Relaxed structures from a DFT study of Li on Zr's site in HfZrO4 (P-1)

They can include metastable forms and reference structures, such as a clean host or a free molecule. Learned potentials proposed many of the starting structures, and made any amorphous part.

A periodic cell (Hf12LiO48Zr11, charge -3), relaxed in r2SCAN with forces of up to 0.12 eV/Å left:
72
Lattice="-6.0065 5.1987 -5.2178 -6.0416 -5.2094 -5.2139 -3.3502 0.0228 10.493" pbc="T T T"
O -8.435 -0.902 -7.019
Li -10.025 0.169 -6.768
Hf -7.362 -2.372 -6.31
Hf -7.413 2.791 -6.269
O -9.076 1.79 -5.987
O -10.963 -1.336 -5.218
O -6.258 -3.958 -5.14
O -6.26 1.263 -5.082
O -11.505 1.377 -4.956
O -8.096 -1.771 -4.378
O -8.087 3.478 -4.376
Hf -9.799 2.342 -4.166
Hf -9.855 -2.787 -4.119
Zr -6.907 -0.251 -3.664
Zr -12.017 -0.203 -3.7
O -8.63 0.856 -3.383
O -5.284 -1.35 -2.702
O -10.442 -1.35 -2.657
O -5.405 3.759 -2.75
O -5.978 -3.775 -2.581
O -5.823 1.319 -2.458
O -10.928 1.33 -2.419
O -12.776 -0.865 -1.754
O -7.615 -0.897 -1.753
O -2.493 -0.845 -1.791
O -7.642 4.346 -1.745
Zr -14.518 0.228 -1.484
Zr -9.341 0.225 -1.452
Zr -4.242 0.224 -1.495
Hf -6.412 -2.465 -1.076
Hf -6.408 2.876 -1.058
O -8.215 -3.443 -0.785
O -8.146 1.747 -0.763
O -3.051 1.753 -0.8
O -10.052 -1.265 -0.055
O -4.891 -1.265 -0.1
O -5.37 1.264 0.138
O -10.477 1.306 0.166
O -7.244 -1.706 0.835
O -7.249 3.513 0.831
O -12.37 -1.754 0.851
Hf -8.942 -2.795 1.124
Hf -8.924 2.402 1.125
Zr -6.026 -0.234 1.537
Zr -11.237 -0.203 1.633
Zr -0.839 -0.198 1.562
O -12.878 0.903 1.739
O -7.797 -4.324 1.817
O -7.746 0.9 1.834
O -2.664 0.851 1.794
O -9.482 -1.353 2.549
O -4.464 -1.368 2.513
O -9.568 3.874 2.516
O -4.955 1.385 2.749
O -10.104 -3.822 2.756
O -10.047 1.382 2.79
O -6.735 -0.847 3.479
Zr -3.351 0.242 3.706
Zr -8.491 0.23 3.751
Hf -5.577 -2.388 4.17
Hf -5.571 2.842 4.176
O -7.321 -3.422 4.413
O -7.292 1.756 4.446
O -4.015 -1.256 5.125
O -9.111 3.938 5.145
O -9.139 -1.257 5.178
O -4.486 1.296 5.362
O -6.331 -1.721 6.068
Hf -8.065 -2.844 6.389
Hf -8.063 2.41 6.369
Zr -5.146 -0.207 6.772
O -6.873 0.898 7.06

A periodic cell (Hf12LiO48Zr11, charge -1), relaxed in r2SCAN with forces of up to 0.50 eV/Å left:
72
Lattice="-6.0065 5.1987 -5.2178 -6.0416 -5.2094 -5.2139 -3.3502 0.0228 10.493" pbc="T T T"
O -8.471 -0.954 -7.051
O -9.163 1.717 -6.822
Li -10.19 -0.114 -6.697
Hf -7.381 -2.395 -6.295
O -10.97 -1.348 -5.243
O -6.258 -3.956 -5.128
O -6.28 1.267 -5.111
O -11.378 1.376 -4.966
O -8.195 3.315 -4.573
O -8.11 -1.767 -4.384
Hf -9.865 -2.796 -4.119
Hf -4.777 -2.811 -4.057
Hf -9.922 2.419 -3.986
Zr -12.009 -0.219 -3.702
Zr -6.95 -0.227 -3.674
O -8.688 0.868 -3.436
O -5.423 3.797 -2.772
O -10.46 -1.346 -2.665
O -5.312 -1.326 -2.686
O -5.973 -3.811 -2.611
O -5.832 1.334 -2.475
O -10.946 1.347 -2.363
O -7.716 4.249 -1.857
O -12.814 -0.934 -1.816
O -7.638 -0.919 -1.776
O -2.479 -0.807 -1.802
Zr -14.491 0.231 -1.458
Zr -4.243 0.236 -1.492
Zr -9.341 0.207 -1.447
Hf -6.387 -2.468 -1.086
Hf -6.426 2.868 -1.083
O -8.142 1.716 -0.756
O -3.05 1.738 -0.776
O -8.142 -3.522 -0.748
O -10.036 -1.283 -0.056
O -4.865 -1.287 -0.084
O -5.38 1.259 0.135
O -10.464 1.286 0.214
O -7.233 -1.691 0.789
O -12.437 -1.598 0.816
O -7.28 3.581 0.766
Hf -8.908 -2.807 1.122
Hf -8.896 2.395 1.115
Zr -6.043 -0.223 1.535
Zr -0.908 -0.234 1.513
Zr -11.132 -0.251 1.669
O -2.683 0.823 1.783
O -7.706 -4.235 1.917
O -7.693 0.935 1.871
O -12.624 1.262 2.243
O -9.504 -1.334 2.53
O -9.572 3.864 2.519
O -4.486 -1.36 2.559
O -10.052 -3.82 2.771
O -9.97 1.361 2.779
O -4.942 1.375 2.774
O -6.791 -0.955 3.452
Zr -3.349 0.244 3.724
Zr -8.452 0.23 3.782
Hf -10.695 2.841 4.081
Hf -5.571 2.857 4.181
Hf -5.601 -2.397 4.264
O -7.255 1.723 4.501
O -7.198 -3.634 4.718
O -4.041 -1.262 5.141
O -9.163 3.931 5.121
O -9.135 -1.286 5.196
O -4.46 1.318 5.379
O -6.394 -1.637 6.071
Hf -8.077 2.421 6.367
Zr -5.157 -0.169 6.775
O -6.85 0.976 7.094

A periodic cell (Hf12LiO48Zr11, charge +1), relaxed in r2SCAN with forces of up to 0.56 eV/Å left:
72
Lattice="-6.0065 5.1987 -5.2178 -6.0416 -5.2094 -5.2139 -3.3502 0.0228 10.493" pbc="T T T"
O -9.215 0.523 -7.016
Li -11.025 0.05 -6.618
Hf -7.264 -2.578 -6.222
O -8.923 1.624 -6.144
O -10.989 -1.358 -5.255
O -6.272 -3.956 -5.145
O -6.212 1.265 -5.102
O -11.414 1.324 -5.031
O -8.141 -1.659 -4.56
O -8.138 3.389 -4.523
Hf -9.855 -2.774 -4.16
Hf -4.759 -2.789 -4.073
Hf -9.881 2.358 -4.095
Zr -11.985 -0.242 -3.705
Zr -6.91 -0.218 -3.695
O -8.625 0.886 -3.417
O -10.419 -1.376 -2.68
O -5.287 -1.339 -2.69
O -5.413 3.774 -2.739
O -5.933 -3.814 -2.599
O -5.796 1.297 -2.471
O -10.919 1.329 -2.428
O -7.645 -0.965 -1.85
O -12.736 -0.935 -1.775
O -2.456 -0.886 -1.798
O -7.678 4.272 -1.821
Zr -14.411 0.19 -1.479
Zr -9.31 0.201 -1.511
Zr -4.216 0.19 -1.503
Hf -6.432 -2.46 -1.084
Hf -6.423 2.806 -1.075
O -3.05 1.83 -0.905
O -8.174 -3.53 -0.734
O -8.117 1.678 -0.749
O -10 -1.28 -0.054
O -4.887 -1.319 -0.106
O -5.327 1.233 0.126
O -10.446 1.267 0.148
O -7.28 -1.685 0.796
O -7.255 3.527 0.799
O -12.345 -1.653 0.955
Hf -8.91 -2.858 1.111
Hf -8.87 2.396 1.106
Zr -0.917 -0.276 1.536
Zr -11.048 -0.179 1.473
Zr -6.028 -0.242 1.521
O -2.651 0.87 1.76
O -7.679 -4.26 1.899
O -7.74 0.877 1.876
O -12.696 1.026 2.06
O -4.475 -1.381 2.504
O -9.502 3.852 2.528
O -9.839 -1.337 2.675
O -10.002 -3.884 2.763
O -10.026 1.357 2.773
O -4.951 1.35 2.762
O -6.813 -0.977 3.442
Zr -3.353 0.216 3.7
Zr -8.435 0.245 3.788
Hf -10.554 2.876 4.15
Hf -5.584 -2.408 4.202
Hf -5.527 2.798 4.178
O -7.242 1.742 4.499
O -7.2 -3.622 4.68
O -4.031 -1.29 5.119
O -9.086 -1.316 5.203
O -9.076 3.941 5.16
O -4.458 1.287 5.377
O -6.336 -1.737 6.092
Hf -8.016 2.403 6.414
Zr -5.13 -0.226 6.771
O -6.834 0.884 7.07

A periodic cell (Hf12LiO48Zr11, charge -2, atomic moments summing to 0.8 μB), relaxed in r2SCAN with forces of up to 0.31 eV/Å left:
72
Lattice="-6.0065 5.1987 -5.2178 -6.0416 -5.2094 -5.2139 -3.3502 0.0228 10.493" pbc="T T T"
O -8.444 -0.888 -6.997
Li -10.119 0.081 -6.792
Hf -7.363 -2.366 -6.306
Hf -7.297 2.844 -6.287
O -9.041 1.693 -6.011
O -10.959 -1.331 -5.236
O -6.251 -3.953 -5.135
O -6.265 1.28 -5.087
O -11.458 1.387 -4.963
O -8.093 -1.774 -4.375
O -8.093 3.472 -4.414
Hf -9.852 -2.781 -4.123
Hf -9.829 2.382 -4.096
Zr -12.005 -0.2 -3.712
Zr -6.905 -0.246 -3.671
O -8.638 0.871 -3.43
O -5.41 3.762 -2.755
O -10.44 -1.337 -2.669
O -5.289 -1.35 -2.698
O -5.984 -3.781 -2.569
O -5.812 1.317 -2.456
O -10.914 1.352 -2.413
O -12.768 -0.862 -1.766
O -7.619 -0.887 -1.765
O -2.524 -0.934 -1.8
O -7.654 4.339 -1.758
Zr -4.244 0.22 -1.488
Zr -14.49 0.257 -1.488
Zr -9.344 0.218 -1.449
Hf -6.414 -2.46 -1.072
Hf -6.407 2.877 -1.066
O -8.205 -3.442 -0.777
O -8.15 1.746 -0.771
O -3.038 1.734 -0.798
O -10.047 -1.261 -0.063
O -4.865 -1.283 -0.092
O -5.368 1.26 0.136
O -10.475 1.312 0.177
O -7.241 -1.688 0.83
O -7.248 3.529 0.821
O -12.369 -1.735 0.859
Hf -8.943 -2.781 1.123
Hf -8.913 2.404 1.117
Zr -6.028 -0.218 1.54
Zr -0.853 -0.192 1.565
Zr -11.243 -0.188 1.655
O -7.772 -4.291 1.829
O -12.878 0.935 1.798
O -7.737 0.912 1.838
O -2.668 0.855 1.8
O -4.456 -1.354 2.524
O -9.497 -1.344 2.55
O -9.553 3.882 2.533
O -10.095 -3.826 2.761
O -10.031 1.399 2.795
O -4.951 1.391 2.756
O -6.735 -0.85 3.475
Zr -3.349 0.256 3.717
Zr -8.48 0.233 3.754
Hf -5.572 -2.376 4.192
Hf -5.567 2.85 4.176
O -7.297 -3.428 4.445
O -7.287 1.759 4.46
O -4.012 -1.247 5.136
O -9.094 3.948 5.138
O -9.137 -1.243 5.18
O -4.483 1.305 5.37
O -6.335 -1.703 6.065
Hf -8.069 -2.834 6.401
Hf -8.047 2.407 6.382
Zr -5.137 -0.204 6.772
O -6.855 0.901 7.079

A periodic cell (Hf12LiO48Zr11, atomic moments summing to 0.9 μB), relaxed in r2SCAN with forces of up to 0.52 eV/Å left:
72
Lattice="-6.0065 5.1987 -5.2178 -6.0416 -5.2094 -5.2139 -3.3502 0.0228 10.493" pbc="T T T"
O -8.477 -0.879 -7.049
O -9.226 1.837 -6.933
Li -10.26 -0.318 -6.672
Hf -7.424 -2.394 -6.315
O -6.303 -3.952 -5.166
O -10.974 -1.378 -5.237
O -6.266 1.278 -5.096
O -11.314 1.347 -5.015
O -8.177 3.305 -4.573
O -8.116 -1.777 -4.393
Hf -9.865 -2.811 -4.113
Hf -4.87 -2.764 -4.128
Hf -9.913 2.424 -3.98
Zr -11.993 -0.228 -3.707
Zr -6.972 -0.217 -3.668
O -8.694 0.86 -3.441
O -10.453 -1.351 -2.666
O -5.332 -1.327 -2.694
O -5.402 3.795 -2.75
O -5.947 -3.817 -2.642
O -5.826 1.32 -2.464
O -10.946 1.342 -2.364
O -7.713 4.243 -1.863
O -12.807 -0.942 -1.824
O -7.647 -0.927 -1.784
O -2.482 -0.881 -1.799
Zr -14.472 0.249 -1.474
Zr -4.257 0.209 -1.483
Zr -9.345 0.195 -1.447
Hf -6.384 -2.479 -1.087
Hf -6.436 2.849 -1.077
O -8.125 -3.547 -0.75
O -8.155 1.707 -0.751
O -3.072 1.736 -0.801
O -10.028 -1.295 -0.052
O -4.856 -1.304 -0.082
O -5.385 1.236 0.138
O -10.474 1.274 0.234
O -7.226 -1.698 0.78
O -12.42 -1.588 0.84
O -7.287 3.588 0.761
Hf -8.896 -2.826 1.11
Hf -8.89 2.397 1.119
Zr -6.044 -0.229 1.536
Zr -0.904 -0.226 1.533
Zr -11.067 -0.273 1.65
O -2.685 0.805 1.78
O -7.679 -4.22 1.925
O -7.698 0.927 1.883
O -12.618 1.367 2.285
O -9.507 -1.342 2.524
O -9.54 3.876 2.534
O -4.491 -1.358 2.564
O -10.063 -3.828 2.755
O -9.978 1.368 2.81
O -4.944 1.365 2.779
O -6.804 -0.971 3.459
Zr -3.356 0.228 3.725
Zr -8.438 0.235 3.789
Hf -10.567 2.878 4.141
Hf -5.57 2.849 4.179
Hf -5.605 -2.413 4.267
O -7.251 1.724 4.518
O -7.206 -3.649 4.74
O -9.122 3.947 5.145
O -9.163 -1.279 5.181
O -4.056 -1.28 5.152
O -4.454 1.299 5.376
O -6.414 -1.67 6.088
Hf -8.045 2.412 6.4
Zr -5.153 -0.187 6.781
O -6.838 0.948 7.107

A periodic cell (Hf12LiO48Zr11, atomic moments summing to 0.9 μB), relaxed in r2SCAN with forces of up to 0.55 eV/Å left:
72
Lattice="-6.0065 5.1987 -5.2178 -6.0416 -5.2094 -5.2139 -3.3502 0.0228 10.493" pbc="T T T"
Li -10.797 0.049 -6.698
O -8.861 0.239 -6.554
Hf -7.251 -2.546 -6.214
O -8.855 1.505 -6.063
O -10.996 -1.355 -5.261
O -6.272 -3.955 -5.148
O -6.223 1.275 -5.098
O -11.379 1.325 -5.037
O -8.125 -1.698 -4.508
O -8.128 3.406 -4.508
Hf -9.858 -2.772 -4.158
Hf -9.863 2.363 -4.066
Zr -11.996 -0.227 -3.721
Zr -6.885 -0.238 -3.678
O -8.616 0.877 -3.408
O -10.421 -1.364 -2.69
O -5.275 -1.378 -2.685
O -5.415 3.749 -2.733
O -5.974 -3.827 -2.57
O -5.795 1.279 -2.459
O -10.919 1.341 -2.439
O -7.624 -0.94 -1.811
O -2.476 -0.931 -1.798
O -7.679 4.286 -1.805
O -12.707 -0.857 -1.737
Zr -14.415 0.229 -1.504
Zr -9.326 0.19 -1.494
Zr -4.22 0.178 -1.504
Hf -6.427 -2.473 -1.078
Hf -6.427 2.811 -1.074
O -3.054 1.845 -0.924
O -8.205 -3.482 -0.753
O -8.146 1.698 -0.76
O -4.876 -1.321 -0.096
O -10.02 -1.264 -0.05
O -5.332 1.23 0.121
O -10.495 1.284 0.132
O -7.269 -1.709 0.844
O -7.238 3.491 0.827
O -12.306 -1.763 0.964
Hf -8.96 -2.813 1.119
Hf -8.896 2.397 1.1
Zr -6.04 -0.226 1.528
Zr -11.204 -0.087 1.519
Zr -0.887 -0.249 1.559
O -12.915 0.83 1.72
O -2.661 0.857 1.749
O -7.739 -4.309 1.813
O -7.776 0.858 1.84
O -4.473 -1.372 2.511
O -9.498 3.875 2.533
O -9.867 -1.313 2.686
O -10.034 -3.867 2.756
O -10.045 1.411 2.755
O -4.954 1.372 2.751
O -6.764 -0.857 3.474
Zr -3.354 0.241 3.698
Zr -8.475 0.241 3.772
Hf -5.588 -2.376 4.171
Hf -5.544 2.815 4.19
Hf -10.528 2.9 4.172
O -7.325 -3.404 4.426
O -7.284 1.78 4.459
O -4.009 -1.266 5.123
O -9.098 -1.276 5.204
O -9.061 3.958 5.164
O -4.476 1.286 5.367
O -6.296 -1.769 6.091
Hf -8.042 -2.836 6.414
Hf -8.001 2.394 6.408
Zr -5.125 -0.23 6.767
O -6.859 0.831 7.05

A periodic cell (Hf12LiO48Zr11, charge -3), relaxed in r2SCAN with forces of up to 0.16 eV/Å left:
72
Lattice="-6.0065 5.1987 -5.2178 -6.0416 -5.2094 -5.2139 -3.3502 0.0228 10.493" pbc="T T T"
O -8.435 -0.906 -7.017
Li -10.088 0.083 -6.774
Hf -7.352 -2.364 -6.3
Hf -7.403 2.798 -6.256
O -9.061 1.794 -5.978
O -10.944 -1.318 -5.215
O -6.243 -3.952 -5.13
O -6.244 1.272 -5.069
O -11.492 1.384 -4.953
O -8.083 -1.755 -4.367
O -8.074 3.489 -4.364
Hf -9.784 2.344 -4.168
Hf -9.842 -2.775 -4.115
Zr -12.002 -0.192 -3.697
Zr -6.894 -0.238 -3.657
O -8.615 0.868 -3.367
O -5.269 -1.336 -2.697
O -5.373 3.789 -2.731
O -5.965 -3.764 -2.572
O -10.426 -1.338 -2.648
O -10.915 1.337 -2.407
O -5.807 1.338 -2.446
O -2.479 -0.837 -1.784
O -12.76 -0.854 -1.749
O -7.598 -0.883 -1.745
O -7.624 4.36 -1.737
Zr -14.503 0.235 -1.472
Zr -4.228 0.235 -1.484
Zr -9.327 0.236 -1.437
Hf -6.398 -2.455 -1.064
Hf -6.392 2.89 -1.045
O -8.202 -3.431 -0.779
O -8.129 1.759 -0.755
O -3.036 1.756 -0.787
O -4.879 -1.252 -0.09
O -10.038 -1.253 -0.042
O -5.358 1.274 0.148
O -10.461 1.315 0.177
O -7.232 -1.692 0.846
O -7.232 3.521 0.844
O -12.356 -1.742 0.859
Hf -8.929 -2.784 1.13
Hf -8.907 2.411 1.134
Zr -6.01 -0.224 1.544
Zr -11.235 -0.189 1.648
Zr -0.827 -0.188 1.572
O -12.871 0.913 1.749
O -7.784 -4.315 1.828
O -7.731 0.91 1.848
O -2.652 0.863 1.806
O -4.449 -1.357 2.521
O -9.554 3.885 2.522
O -9.474 -1.34 2.558
O -10.089 -3.812 2.766
O -10.033 1.389 2.802
O -4.938 1.394 2.761
O -6.719 -0.835 3.486
Zr -3.337 0.249 3.719
Zr -8.473 0.243 3.763
Hf -5.563 -2.378 4.179
Hf -5.557 2.856 4.187
O -7.309 -3.409 4.418
O -7.277 1.766 4.458
O -4.001 -1.247 5.135
O -9.129 -1.247 5.186
O -9.096 3.945 5.156
O -4.472 1.303 5.369
O -6.319 -1.707 6.075
Hf -8.049 -2.834 6.397
Hf -8.049 2.425 6.381
Zr -5.133 -0.196 6.779
O -6.858 0.909 7.072

A periodic cell (Hf12LiO48Zr11, charge -3), relaxed in r2SCAN with forces of up to 0.27 eV/Å left:
72
Lattice="-6.0065 5.1987 -5.2178 -6.0416 -5.2094 -5.2139 -3.3502 0.0228 10.493" pbc="T T T"
O -8.436 -0.89 -7.004
Li -10.146 0.155 -6.616
Hf -7.354 -2.354 -6.298
Hf -7.398 2.804 -6.252
O -9.061 1.809 -5.978
O -10.936 -1.302 -5.227
O -6.248 -3.945 -5.119
O -6.248 1.278 -5.065
O -11.465 1.365 -4.976
O -8.085 -1.754 -4.363
O -8.071 3.489 -4.357
Hf -9.783 2.355 -4.159
Hf -9.841 -2.774 -4.108
Zr -12.004 -0.189 -3.691
Zr -6.897 -0.235 -3.647
O -8.619 0.871 -3.367
O -5.279 -1.341 -2.688
O -5.386 3.773 -2.729
O -10.431 -1.335 -2.649
O -5.948 -3.779 -2.545
O -10.921 1.343 -2.408
O -5.81 1.326 -2.437
O -2.479 -0.829 -1.776
O -7.606 -0.88 -1.739
O -12.759 -0.843 -1.733
O -7.624 4.365 -1.728
Zr -14.503 0.244 -1.468
Zr -4.23 0.236 -1.479
Zr -9.333 0.239 -1.434
Hf -6.4 -2.453 -1.06
Hf -6.392 2.888 -1.046
O -8.201 -3.427 -0.774
O -8.134 1.762 -0.754
O -3.042 1.765 -0.789
O -4.882 -1.25 -0.083
O -10.04 -1.25 -0.04
O -10.464 1.321 0.18
O -5.357 1.281 0.154
O -12.351 -1.756 0.874
O -7.224 -1.7 0.857
O -7.219 3.513 0.854
Hf -8.933 -2.777 1.137
Hf -8.909 2.413 1.138
Zr -6.013 -0.218 1.553
Zr -0.822 -0.186 1.582
Zr -11.254 -0.185 1.665
O -12.895 0.899 1.723
O -7.787 -4.318 1.825
O -7.737 0.907 1.847
O -2.647 0.866 1.809
O -4.447 -1.353 2.525
O -9.553 3.889 2.528
O -9.471 -1.34 2.568
O -10.092 -3.811 2.772
O -10.038 1.394 2.806
O -4.939 1.398 2.765
O -6.712 -0.819 3.496
Zr -3.338 0.256 3.72
Zr -8.476 0.244 3.766
Hf -5.568 -2.374 4.185
Hf -5.559 2.857 4.193
O -7.321 -3.389 4.409
O -7.283 1.773 4.457
O -3.999 -1.243 5.141
O -9.131 -1.238 5.196
O -9.094 3.957 5.166
O -4.473 1.304 5.373
O -6.318 -1.711 6.087
Hf -8.059 -2.828 6.405
Hf -8.049 2.423 6.385
Zr -5.132 -0.194 6.785
O -6.866 0.901 7.075

A periodic cell (Hf24LiO96Zr23, charge -3), relaxed in r2SCAN:
144
Lattice="4.2063 -10.4216 -5.2528 -4.2767 -10.3946 5.2606 -6.9153 -0.0147 -10.4522" pbc="T T T"
Zr -3.531 -10.64 -14.124
O -2.647 -9.001 -13.072
O -4.293 -6.126 -12.263
O -4.343 -11.303 -12.239
Li -0.695 -10.256 -12.028
Hf -3.08 -7.694 -11.564
Hf -3.102 -12.77 -11.545
O -4.864 -13.89 -11.258
O -4.876 -8.679 -11.266
O -6.743 -16.898 -10.556
O -6.732 -11.702 -10.558
O -6.709 -6.501 -10.56
O -6.669 -1.297 -10.575
O -1.62 -11.771 -10.492
O -2.163 -9.057 -10.242
O -3.954 -12.124 -9.656
O -3.921 -6.933 -9.653
O -3.922 -17.363 -9.644
Hf -0.476 -8.092 -9.451
Hf -5.613 -13.233 -9.366
Hf -5.594 -8.043 -9.362
Hf -5.652 -18.488 -9.319
Hf -5.604 -2.839 -9.342
Zr -2.678 -10.634 -8.979
Zr -2.693 -5.466 -8.951
Zr -7.841 -15.867 -8.901
Zr -2.726 -15.86 -8.941
Zr -7.844 -10.647 -8.915
Zr -7.814 -5.448 -8.907
O -4.452 -14.738 -8.65
O 0.703 -9.568 -8.664
O -4.461 -9.556 -8.647
O -4.421 -4.35 -8.646
O -1.11 -6.587 -7.972
O -6.312 -1.468 -7.978
O -6.231 -16.956 -7.934
O -6.267 -11.781 -7.94
O -1.102 -11.774 -7.93
O -6.244 -6.598 -7.939
O -6.764 -14.266 -7.702
O -1.631 -14.256 -7.73
O -6.761 -9.079 -7.701
O -1.594 -9.091 -7.696
O -6.728 -3.915 -7.688
O -3.426 -16.459 -7.004
O -8.567 -11.291 -6.993
O -3.428 -11.3 -7.022
O 1.715 -11.301 -7.034
O -8.544 -6.091 -6.995
O -3.41 -6.112 -7.02
Zr -5.179 -15.398 -6.726
Zr -5.16 -10.206 -6.725
Zr -0.02 -10.201 -6.746
Zr -5.139 -4.999 -6.724
Hf -2.347 -18.045 -6.292
Hf -7.397 -12.804 -6.281
Hf -2.26 -12.798 -6.314
Hf -7.383 -7.619 -6.28
Hf -2.231 -7.617 -6.323
O -4.01 -19.028 -6.003
O -9.117 -13.891 -6.014
O -3.981 -13.869 -6.022
O -9.121 -8.65 -6.042
O -3.95 -8.693 -6.021
O 1.173 -8.675 -6.047
O -3.943 -3.492 -6.018
O -0.671 -6.509 -5.351
O -5.842 -16.878 -5.324
O -0.7 -16.903 -5.336
O -5.835 -11.7 -5.321
O -0.683 -11.699 -5.331
O -5.798 -6.504 -5.329
O -6.305 -14.339 -5.089
O -1.165 -14.342 -5.111
O -6.274 -9.13 -5.098
O -1.143 -9.147 -5.099
O -6.272 -3.962 -5.093
O -1.112 -3.967 -5.104
O -3.019 -17.347 -4.381
O -8.157 -12.187 -4.396
O -3.002 -12.154 -4.41
O 2.122 -12.16 -4.434
O -2.99 -6.962 -4.415
O 2.139 -6.962 -4.433
O -2.957 -1.78 -4.393
Hf -4.741 -13.216 -4.118
Hf 0.421 -13.229 -4.145
Hf -4.725 -8.037 -4.123
Hf 0.428 -8.043 -4.139
Hf -4.724 -2.787 -4.142
Zr -1.829 -15.844 -3.703
Zr -1.812 -10.641 -3.694
Zr -1.812 -5.438 -3.704
Zr -7.048 -10.63 -3.614
O -8.689 -9.53 -3.497
O 1.571 -14.756 -3.436
O -3.559 -14.733 -3.415
O 1.555 -9.573 -3.448
O -3.532 -9.535 -3.415
O -3.535 -4.349 -3.419
O -0.246 -16.979 -2.724
O -5.284 -11.777 -2.709
O -0.237 -11.782 -2.722
O -5.345 -6.555 -2.726
O -0.218 -6.576 -2.73
O -0.762 -19.462 -2.506
O -5.874 -14.263 -2.474
O -0.728 -14.262 -2.483
O -0.731 -9.057 -2.483
O -5.837 -9.045 -2.476
O -0.694 -3.861 -2.485
O -2.549 -16.481 -1.772
O -7.584 -11.307 -1.771
O -2.528 -11.281 -1.769
O -2.523 -6.087 -1.776
Zr -4.296 -15.401 -1.504
Zr 0.861 -15.386 -1.501
Zr -4.287 -10.198 -1.507
Zr 0.87 -10.191 -1.519
Zr -4.266 -4.989 -1.508
Zr 0.906 -5.006 -1.519
Hf -1.376 -18.002 -1.074
Hf -6.514 -12.775 -1.071
Hf -1.373 -12.805 -1.07
Hf -1.357 -7.6 -1.072
Hf -1.328 -2.387 -1.064
O -3.091 -13.877 -0.788
O -3.076 -8.672 -0.793
O -3.052 -3.472 -0.792
O -4.922 -11.695 -0.079
O -0.302 -19.55 0.082
O -0.28 -14.333 0.131
O -5.394 -9.14 0.141
O -0.271 -9.133 0.13
O -0.245 -3.935 0.132
O -2.123 -12.161 0.836
O -2.105 -6.953 0.831
Hf -3.847 -13.236 1.118
Hf -3.836 -8.018 1.102
Zr -6.066 -10.639 1.546
O -2.667 -14.747 1.817
O -2.667 -9.542 1.802
O -4.474 -11.765 2.526
Zr -3.385 -10.172 3.737
